Computed values

According to r²SCAN, an In atom (with a share of the trapped electrons; neighbours O at 2.10, 2.19 and 2.23 Å; nearest metal Zn at 2.65 Å; 2.6 Å from the defect) at interstitial H (charge -1; as a hydroxyl; nearest metals Ga at 2.4 Å, In at 2.6 Å, In at 2.6 Å, Zn at 3.0 Å and Ga at 3.2 Å) in amorphous InGaZnO4 (cooled at 270 K/ps) (remark: a learned potential made the glass; it may ionize in a larger cell; metals trap two of the electrons, and in HSE06 such forms are almost never as stable as charge +1; includes a lasting rearrangement of the glass) has a gain ΔN<sub>s</sub> in sphere-integrated s-state occupation, referenced to the same atom in the defect-free system of 0.22.